DFT results

We ran r²SCAN on φ-AgIn<sub>2</sub> (remark: without LO-TO splitting) and found that its highest zone-center phonon frequency is 162 cm⁻¹. When AgCd<sub>2</sub>GaSe<sub>2</sub>S<sub>2</sub> (Fmm2, No. 42) is calculated with r2SCAN+D3(BJ)-ATM (remark: doubtful: it includes the strain energy of another functional's geometry), the formation energy is -0.69 eV per atom. We ran optB88-vdW on Zr<sub>8</sub>AgAuIn<sub>2</sub> (C2/m, No. 12) (biaxial ε<sub>∥</sub> = +1%, (001) plane) and found that its density of states within about 0.4 eV of the Fermi level is 0.981 states/eV per atom. When Cs<sub>2</sub>MoCl<sub>4</sub>Br<sub>2</sub> (I4/mmm, No. 139) is calculated with PET-OMat-S (machine-learned potential), the bulk modulus is 8 GPa.